formula & symmetry & case & theory & IP [eV] & expt. \\
\hline
AlBiO3 & R-3 & (11-20) slab, 5.0 Å film & GGA-PBEsol & 5.92 & - \\
La2O6S & C2/c & (001) slab, 12.1 Å film & GGA-PBE & 4.93 & - \\
Ge2SiSn & P63mc & (10-10) slab, 14.3 Å film, hydrogen-capped & GGA-PBE & 4.30 & - \\
orthorhombic tin(II) sulfide & Pnma & isolated sheet, 2 layers & HSE06@PBE & 4.75 & SnS (Pnma): ionisation energy = 4.71 eV (single crystal, 300 K, XPS) \\
molybdenum(IV) sulfide (MoS2) & - & isolated sheet & WC & 5.98 & - \\
o-silicon monophosphide & - & isolated sheet, 2 layers & MS2 & 5.72 & - \\
YAlO3 & R-3c & (11-20) surface, 5.3 Å film & WC & 6.24 & - \\
MgO3Sn2 & Cmc21 & isolated sheet, 2 layers & revPBE+D3(BJ) & 4.68 & - \\
AlN4Sc3 & R-3m & (11-20) slab, 4.7 Å film & GGA-PBE & 3.44 & - \\
aluminium oxide (Al2O3) & R3m & (11-20) slab, 6.0 Å film & GGA-PBEsol & 6.72 & - \\
zinc-blende GaSb & F-43m & (110) surface, 17.6 Å film & GGA-PBE & 4.48 & ionisation energy = 4.76 eV (single crystal, (110) face, photoelectric threshold) \\
rutile stannic oxide & - & (001) slab, 8.0 Å film & GGA-PBEsol & 6.47 & SnO2 (P42/mnm): ionisation energy = 7.9 eV (valence band maximum relative to vacuum) \\
InP & - & (110) film, about 13 Å thick, with Sb for the outermost P & WC & 4.29 & - \\
Al2N5Sc3 & C2/m & (100) slab, 10.4 Å film & GGA-PBE & 4.48 & - \\
rutile magnesium difluoride & - & (101) slab, 10.3 Å film & LAK & 8.88 & - \\
AlAsInP & R3m & (11-20) slab, 4.0 Å film & GGA-PBE & 5.42 & - \\